[r2SCAN+rVV10] BaCu2Sb4 (space group Fddd, orthorhombic): occupation n_5p per Sb atom = 3.8, barycentre of the filled part of the Sb 5p band referenced to the Fermi energy = -3.25 eV
[r2SCAN meta-GGA] Ag7ZnAl4 (space group C2/m): occupation n_4d per Ag atom = 9.8, barycentre of the filled part of the Ag 4d band referenced to the Fermi energy = -5.78 eV, occupation n_3d per Zn atom = 10, barycentre of the filled part of the Zn 3d band referenced to the Fermi energy = -8.07 eV, occupation n_3p per Al atom = 2.7, barycentre of the filled part of the Al 3p band referenced to the Fermi energy = -3.89 eV
[r2SCAN meta-GGA] Zr3Fe2Si4 (space group C2/m, monoclinic): occupation n_4d per Zr atom = 3.2, barycentre of the filled part of the Zr 4d band referenced to the Fermi energy = -2.63 eV, occupation n_3d per Fe atom = 7.0, barycentre of the filled part of the Fe 3d band referenced to the Fermi energy = -2.20 eV, occupation n_3p per Si atom = 3.0, barycentre of the filled part of the Si 3p band referenced to the Fermi energy = -3.78 eV
[r2SCAN meta-GGA] Sc2AgAl (space group P4/mmm, tetragonal): occupation n_3d per Sc atom = 1.9, barycentre of the filled part of the Sc 3d band referenced to the Fermi energy = -1.73 eV, occupation n_4d per Ag atom = 9.7, barycentre of the filled part of the Ag 4d band referenced to the Fermi energy = -5.36 eV, occupation n_3p per Al atom = 2.6, barycentre of the filled part of the Al 3p band referenced to the Fermi energy = -2.40 eV